Computed values

HSE06-D3(BJ)//r2SCAN+rVV10 predicts that the reaction O-H* + Hf(NMe2)4 → O-Hf(NMe2)3* + HNMe2 (Hf(NMe2)4 = tetrakis(dimethylamido)hafnium) at a full inhibitor layer of butylphosphonic acid (bound by BuPO3H2 + OH* → PC4H10O3* + H2O; 1.4 per nm²), less one molecule per cell, on amorphous WO3 with an OH density of 4.1 nm⁻², as a model of native W oxide (A = 1.46 nm² per cell) (remark: not checked against measurements; its electronic state is in doubt; may be too low, as electrons probably enter the slab's coarsely sampled conduction band; one patch of a glass that a learned potential made) has an E(adsorbed products) − E(separated reactants) of -2.04 eV and an energy of the separated products relative to the separated reactants of -1.53 eV. HSE06-D3(BJ)//r2SCAN+rVV10 gives the reaction Mo(CO)6 → MoC6O6(NH2)* (in which the surface's Si-N bond parts, with what it took from the surface in brackets) on NH2/H-terminated Si(100)-(2×1) (one of each per dimer, all NH2 on the same side of the dimer row) (A = 1.18 nm² per cell) (remark: not checked against measurements) an energy change from isolated reactants to adsorbed products, surface annealed of -0.31 eV. optB88-vdW//r2SCAN+rVV10 predicts that the reaction SiMe3(NHSiMe3) → SiMe3* + NHSiMe3* (with one of the surface's OH pulled off it and onto the Si, so that the unit has no bond to the surface; SiMe3(NHSiMe3) = hexamethyldisilazane) on amorphous HfO2 with 6.7 OH/nm² (A = 1.19 nm² per cell) (remark: not checked against measurements; a product has no bond to the surface, and might desorb; one patch of a glass that a learned potential made) has an E(adsorbed products) − E(separated reactants) of -1.00 eV. RPBE//r2SCAN+rVV10 predicts that the reaction HfCp2Cl2 → Hf(C5H5)2Cl* + Cl* (HfCp2Cl2 = dichlorobis(cyclopentadienyl)hafnium) on clean cobalt (0001) surface (A = 0.84 nm² per cell) (remark: not checked against measurements) has an energy change from isolated reactants to adsorbed products, surface annealed of 0.98 eV. HSE06-D3(BJ)//r2SCAN+rVV10 predicts that the reaction O-H* + Ru(PhEt)(Et-chd) → O-Ru(PhEt)(Et-chd·H)* (Ru(PhEt)(Et-chd) = (1-ethyl-1,4-cyclohexadiene)(ethylbenzene)ruthenium) on amorphous Si2N2O (1.7 NH2/nm², 3.4 OH/nm², 3.4 NH/nm²) (A = 1.18 nm² per cell) (remark: not checked against measurements; its edge-sharing tetrahedra may be unusually reactive; one patch of a glass that a learned potential made; the slab has a lower form) has an E(adsorbed products) − E(separated reactants) of -0.38 eV. rev-vdW-DF2//r2SCAN+rVV10 predicts that the reaction C2H5S* → C2H4 + SH* at a full inhibitor layer of diethyl disulfide (bound by Et2S2 → 2 C2H5S*; 2.8 per nm²) on bare TiN(100) (1.78 nm² cell) (remark: r2SCAN+rVV10 missed its lab check on layers' densities and losses) has a heat of reaction at the DFT energy level (ΔE), to adsorbed products of 1.02 eV, a reaction energy ΔE, products fully separated of 1.34 eV and a ΔE_des (gaseous product) of 0.32 eV. rev-vdW-DF2//r2SCAN+rVV10 predicts that the reaction Ru(PhEt)* + H2 → RuH(PhEt)* + H* (with that H on an atom that held the fragment) on amorphous MoO3 with 4.1 OH per nm² (a model of molybdenum's native oxide), carrying the product of Ru(PhEt)(Et-chd) → Ru(PhEt)* + Et-chd (A = 1.46 nm² per cell) (remark: not checked against measurements; one patch of a glass that a learned potential made; the precursor's own reaction is doubtful) has an E(adsorbed products) − E(separated reactants) of 0.08 eV. optB88-vdW//r2SCAN+rVV10 gives the reaction [C6H5S]* + HfCp(NMe2)3 → NMe2* + [C6H5S]Hf(C5H5)(NMe2)2* (HfCp(NMe2)3 = (cyclopentadienyl)tris(dimethylamido)hafnium) at a full inhibitor layer of benzenethiol (bound by PhSH → C6H5S* + ½ H2; 1.9 per nm²) on bare Ru(0001) (1.57 nm² cell) (remark: not checked against measurements) an E(adsorbed products) − E(separated reactants) of 0.05 eV. r2SCAN+rVV10 predicts that the reaction MoCl5 → MoCl4* + Cl* at a full inhibitor layer of octylphosphonic acid (bound by OctPO3H2 → PC8H18O3* + ½ H2; 5.9 per nm²), less one molecule per cell, on clean molybdenum (110) surface (A = 1.54 nm² per cell) (remark: not checked against measurements; a product has no bond to the surface, and might desorb; the reference layer relaxed to a lower form) has an E(adsorbed products) − E(separated reactants) of -2.20 eV. ωB97M-V//r2SCAN+rVV10 predicts that the reaction Ru(EtCp)2 → RuC14H17* + H* (Ru(EtCp)2 = bis(ethylcyclopentadienyl)ruthenium) at a full inhibitor layer of butanethiol (bound by BuSH → C4H9S* + H*; 0.7 per nm²) on dehydrated a-SiO2 (1.4 free OH nm⁻², strained and exposed Si) (A = 1.45 nm² per cell) (remark: not checked against measurements; one patch of a glass that a learned potential made; the slab has a lower form) has an E(adsorbed products) − E(separated reactants) of -0.01 eV. rev-vdW-DF2//r2SCAN+rVV10 gives the reaction Mo(cht)(CO)3 → C10H7MoO3* + H* (by C-H scission; Mo(cht)(CO)3 = tricarbonyl(cycloheptatriene)molybdenum) at a full inhibitor layer of ethanol (bound by EtOH → C2H5O* + ½ H2; 6.7 per nm²) on clean tungsten (110) surface (A = 1.48 nm² per cell) (remark: not checked against measurements; a product has no bond to the surface, and might desorb; the inhibitors move aside, over an unknown barrier) an E(adsorbed products) − E(separated reactants) of 0.56 eV. optB88-vdW//r2SCAN+rVV10 gives the reaction O-H* + Mo(NtBu)2(NMe2)2 → O-Mo(NtBu)2(NMe2)* + HNMe2 (Mo(NtBu)2(NMe2)2 = bis(tert-butylimido)bis(dimethylamido)molybdenum) on OH-terminated wz-CoO(0001), 5.7 bridge-bonded OH per nm², a model for cobalt's native oxide (A = 1.40 nm² per cell) (remark: not checked against measurements; this method nearly closes the oxide's gap) an E(adsorbed products) − E(separated reactants) of -2.54 eV, an energy of the separated products relative to the separated reactants of -1.62 eV and a ΔE_des (gaseous product) of 0.93 eV. rev-vdW-DF2//r2SCAN+rVV10 predicts that the reaction N-H* + Ru(EtCp)2 → N-Ru(EtCp)* + EtCpH (Ru(EtCp)2 = bis(ethylcyclopentadienyl)ruthenium) at a full inhibitor layer of 1,2-ethanedithiol (bound by ethanedithiol + NH2* → C2H5S2* + NH3; 3.4 per nm²) on amorphous Si3N4 with surface densities of 4.3 NH2 and 4.3 NH per nm² (A = 1.16 nm² per cell) (remark: not checked against measurements; its edge-sharing tetrahedra may be unusually reactive; one patch of a glass that a learned potential made; the reference layer relaxed to a lower form; the slab has a lower form) has an E(adsorbed products) − E(separated reactants) of 2.07 eV. r2SCAN+rVV10 gives the reaction [C6H5O]* + HfCl4 → Cl* + [C6H5O]HfCl3 at a full inhibitor layer of phenol (bound by phenol → C6H5O* + ½ H2; 4.7 per nm²), less one molecule per cell, on clean copper (111) surface (A = 1.48 nm² per cell) (remark: not checked against measurements) an energy of the separated products relative to the separated reactants of -0.47 eV. r2SCAN+rVV10 gives the reaction Ge-H* + MoF6 → Ge-MoF5* + HF on Ge(100) (2×1) reconstructed surface with every dimer atom capped by one H (A = 1.28 nm² per cell) (remark: not checked against measurements; the path was followed in a higher electronic state) an E(adsorbed products) − E(separated reactants) of -0.33 eV and a ΔE_des (gaseous product) of 0.55 eV. optB88-vdW//r2SCAN+rVV10 predicts that the reaction Ru(acac)2(CO)2 → RuC12H14O6* (in which its C bonds to the surface's O; Ru(acac)2(CO)2 = bis(acetylacetonato)dicarbonylruthenium) on amorphous TiO2 with 4.1 OH/nm² (A = 1.46 nm² per cell) (remark: not checked against measurements; one patch of a glass that a learned potential made) has an E(adsorbed products) − E(separated reactants) of -0.64 eV.